Computed values

PdPb₂/InP(110); DFT-r2SCAN; interface energy E_int 0.65 J/m2